DFT results

formula & system & method & remark & result \\
\hline
bare monoclinic HfO2(001) & ordered monolayer of the thiol C11H25NS (R-SH → RS* + H*, R = 11-aminoundecyl, H* on a surface anion) & BEEF-vdW on rev-vdW-DF2 geometries & not checked against measurements; the surface may rebuild to a lower form; a small difference, which magnifies errors & ΔE per added molecule (2.53 → 3.79 molecules/nm², ΔE < 0 favorable) -1.3 eV \\
SiO$_2$(0001) (α-quartz, 9.7 geminal SiOH/nm²) & ordered monolayer of the silanetriol C11H27NO3Si (O-H* + R-Si(OH)3 → O-Si(OH)2R* + H2O, R = 11-aminoundecyl) & optB88-vdW on rev-vdW-DF2 geometries & not checked against measurements; the silanes aren't cross-linked; a small difference, which magnifies errors; at one density or more, includes a rearrangement of the surface & ΔE per added molecule (3.25 → 4.87 molecules/nm², ΔE < 0 favorable) -2.0 eV \\
bare (10-10) surface of AlN & ordered monolayer of the carboxylic acid C5H10O2 (R-COOH → RCOO* + H*, R = butyl, H* on a surface anion) & optB88-vdW on rev-vdW-DF2 geometries & not checked against measurements; a small difference, which magnifies errors & ΔE per added molecule (2.59 → 3.24 molecules/nm², ΔE < 0 favorable) -5.1 eV; ΔE per added molecule (3.24 → 4.32 molecules/nm², ΔE < 0 favorable) -2.8 eV \\
Ag(111) (clean surface) & ordered monolayer of the sulfonic acid C4H10O3S (R-SO3H → RSO3* + ½ H2, R = butyl) & optB88-vdW on rev-vdW-DF2 geometries & not checked against measurements; a small difference, which magnifies errors & ΔE per added molecule (3.47 → 3.97 molecules/nm², ΔE < 0 favorable) -1.9 eV; ΔE per added molecule (3.97 → 4.63 molecules/nm², ΔE < 0 favorable) -1.2 eV \\
bare tetragonal SrTiO3(001), SrO-ended & ordered monolayer of the phosphonic acid C10H6F17O3P (R-PO(OH)2 → RPO3H* + H*, R = 1H,1H,2H,2H-perfluorodecyl, H* on a surface anion) & BEEF-vdW on rev-vdW-DF2 geometries & not checked against measurements; a small difference, which magnifies errors; at one density or more, protons moved, so the layer isn't quite the equation's product; at one density or more, includes a rearrangement of the surface & ΔE per added molecule (1.65 → 2.20 molecules/nm², ΔE < 0 favorable) -4.4 eV; ΔE per added molecule (2.20 → 3.30 molecules/nm², ΔE < 0 favorable) -3.5 eV \\
bare Co(0001) & ordered monolayer of the thiol C11H25NS (R-SH → RS* + ½ H2, R = 11-aminoundecyl) & rev-vdW-DF2 & not checked against measurements; a small difference, which magnifies errors & ΔE per added molecule (3.81 → 4.76 molecules/nm², ΔE < 0 favorable) -2.6 eV; ΔE per added molecule (4.76 → 5.44 molecules/nm², ΔE < 0 favorable) -2.5 eV \\
bare CoSi2(111), ending in a Si-Co-Si trilayer & ordered monolayer of the amine C12H27N (R-NH2 → RNH2*, R = dodecyl) & rev-vdW-DF2 & not checked against measurements; a small difference, which magnifies errors; at one density or more, not every molecule is bonded to the surface & ΔE per added molecule (3.28 → 4.10 molecules/nm², ΔE < 0 favorable) -1.3 eV; ΔE per added molecule (4.10 → 5.47 molecules/nm², ΔE < 0 favorable) 1.0 eV \\
adsorbate-free wurtzite-structure ZnO(10-10) & ordered monolayer of the carboxylic acid C19H38O2 (R-COOH → RCOO* + H*, R = octadecyl, H* on a surface anion) & BEEF-vdW on rev-vdW-DF2 geometries & not checked against measurements; a small difference, which magnifies errors & ΔE per added molecule (2.98 → 3.98 molecules/nm², ΔE < 0 favorable) -2.6 eV; ΔE per added molecule (3.98 → 4.47 molecules/nm², ΔE < 0 favorable) -2.6 eV \\